cubic magnesium titanium oxide (Mg6TiO8) (Fm-3m) / B3PW91 / theoretical maximum gap around the Fermi energy: 5.651 eV / theoretical electronic gap between occupied and empty levels: 5.651 eV
Ni3Ag3Sn2 (R-3m) / SCAN+rVV10 (remark: doubtful: it includes the strain energy of another functional's geometry) / heat of formation: 0.04 eV per atom
monoclinic potassium lead zirconium selenide (K2PbZrSe4) (P2/m), chlorine substituting for selenium (6-fold site), 1 out of 16 / r²SCAN / substitution energy E_sub: -0.51 eV
rhombohedral vanadium tin sulfide (VSn2S6) (R-3), two-dimensional crystal, layer count 2 / rVV10 / average DOS within approximately ±0.2 eV of the Fermi level: 0.286 states/eV per atom